DFT results

PBEsol ΔSCF on r2SCAN+rVV10 geometries gives a C atom (in C11H13Hf; bonded to H, 2 C and Hf; one of 10 alike) of reacted HfCp2Me2 (split into C11H13Hf (on O) and CH3 (on Si)) on dried amorphous SiO$_2$ surface with strained, exposed Si and a free OH density of 1.4 nm⁻² (coverage 0.69 × 10¹⁴ cm⁻²) (remark: its lab check passed, but had no case like this; one small patch, and a learned potential made the glass; the surface is metastable, as it has a lower form; other products may be lower) a core-level C 1s binding energy (from the vacuum level of the adsorbate-free surface, calibrated to one measured line) of 290.28 eV. PBEsol ΔSCF on r2SCAN+rVV10 geometries predicts that a C atom (in C6H12; bonded to H and 2 C, and to Ru of the surface; C-C 1.49 to 1.54 Å, C-surface Ru 2.17 Å) of reacted 3-hexyne (turned into C6H11 (with H from the slab, on H and Ru)) on Ru(0001), with a full layer of H in fcc hollows (coverage 0.99 per nm²) (remark: its lab check passed, but had no case like this; other products may be lower) has a core-level C 1s binding energy (from the Fermi level, calibrated to one measured line) of 283.77 eV.